Computed values

Within HSE06+rVV10 on r2SCAN+rVV10 geometries, Na on free-standing divacancy graphene (remark: not checked against measurements) is found to have a barrier to pass through the sheet from where it lands of 4.24 eV. the gas-phase reaction Zr(OtBu)4 + HF → ZrF(OtBu)3 + tBuOH was studied in transition-state theory on ωB97M-V//PBE0-D3(BJ) (remark: not checked against measurements; the saddle lies below the separated products; the reactants first form a complex; the barrier from the reactants' complex may be much higher), where its log10 of the rate per molecule in s⁻¹ under 100 Pa of the co-reactant (200 °C) equals 5.8, its log10 of the rate per molecule in s⁻¹ under 100 Pa of the co-reactant (300 °C) equals 4.9 and its log10 of the rate per molecule in s⁻¹ under 100 Pa of the co-reactant (400 °C) equals 4.3. Within HSE06 (partly with r2SCAN force constants) + T-matrix and Boltzmann transport, F_As in InAs (charge state +2, off-center F, free-carrier scattering neglected, defect concentration 1×10²⁰ cm⁻³, 300 K, RTA) (remark: the same calculation in r2SCAN missed its lab check on dopants that give free carriers; the defect's scattering is probably a little low) is found to have a phonon frequency (below which 50% of the heat is carried) of 0.74 THz and a phonon mean free path (below which 50% of the heat is carried) of 300 nm. Within r²SCAN, an O atom (bonded to 1 In and 2 Ga at 1.82 to 2.06 Å) in amorphous In-Ga oxide (In:Ga = 1:1) (defect-free, quenched sample 4) (remark: such values missed their lab check; a learned potential made the glass) is found to have a quadrupole coupling C_Q of ¹⁷O of 6.05 MHz and a field-gradient asymmetry η of 0.54.